When PtSiS [P213] is calculated with DFT (r2SCAN), the formation enthalpy is -0.80 eV atom⁻¹.
When SiTe2 (silicon ditelluride) [Fdd2] is calculated with hybrid DFT (HSE06), the magnetization M is 0.00 Bohr magnetons per atom.
When CsMgAl2F9 [C2/c] is calculated with DFT (r2SCAN), the density is 3.86 g/cm³ and the E_coh is 5.14 eV atom⁻¹.
When Mg3GeSb4(BF4)4F18 [P1] is calculated with r2SCAN+rVV10, the V/N is 12.8 Å3/atom.
We ran r2SCAN, from the optical spectrum on Na4Li2GeSbS2 [Pm] and found that its intraband plasma frequency is 1.64 eV.
We ran r2SCAN+rVV10 on SrSe3 [Pca21] and found that its B0 is 33 GPa.
We ran DFT (r2SCAN) on Y4Si3H4Br4F10 [P-1] and found that its density is 3.50 g/cm³, its decomposition energy (negative if stable) is 48 meV per atom and its E_coh is 4.83 eV atom⁻¹.
When alpha-Zr5Si4 is calculated with DFT (r2SCAN), the B0 is 140 GPa.